First-principles data

crystal; space group; system; method; remark; result
Mg2OS; Pmmn; (001)-oriented surface, MgS-terminated, with O beneath; DFT (r2SCAN); -; specific surface energy 0.7 J m⁻²
sinhalite (AlBMgO4); -; (110)-oriented surface, BO-terminated, with 2 O and O beneath; DFT (r2SCAN); -; calculated surface band gap 4.21 eV
Sb4Sn3Sr; Pnma; neutral vacant antimony site, 4c site (0.07, 0.25, 0.97), under Sb-rich conditions; r2SCAN+rVV10; -; formation energy 1.4 eV
ScTe3Y; P21/m; (10-2)-oriented surface, Te-terminated, with Te and Sc beneath; r2SCAN+rVV10; -; specific surface energy 0.5 J m⁻²
Hf3ScSi4; Pm; (001)-oriented surface, terminated by half a layer of Sc, with Si beneath and, on the other side, terminated by half a layer of Sc, with Hf beneath; DFT (r2SCAN); -; "average surface energy 2.29 J m⁻²; isotropic part of the mean tensile surface stress 1.4 N/m"
kiddcreekite (Cu6S8SnW); -; magnesium-for-copper substitution; r2SCAN with HSE06 band edges; further charges may be stable; "ZPL (h⁺ capture at q = 0) 1.07 eV; lattice relaxation energy for hole capture by the 0 charge state 0.13 eV; ⟨ħω⟩ (h⁺ capture, initial q = 0) 40 meV; lower limit of the Huang-Rhys parameter for hole capture at q = 0 3.2; classical NMP hole-capture barrier (initial charge state 0) 1.76 eV; luminescence band maximum for radiative capture of a hole by the defect with charge 0 0.94 eV"
AlSr2Te5Y; Cmc21; electron trapped by its own lattice distortion; r2SCAN+rVV10; no self-trapped carrier was found; self-trapping energy 0.00 eV
Al2MnNi3; P-3m1; (01-12)-oriented surface, Al2MnNi3-terminated, with Al2MnNi3 beneath; DFT (r2SCAN); -; "surface relaxation Δz of the outer Al atoms (relative to the slab center, outward positive) 0.05 Å; surface relaxation Δz of the outer Ni atoms (relative to the slab center, outward positive) -0.13 Å; surface relaxation Δz of the outer Mn atoms (relative to the slab center, outward positive) 0.12 Å"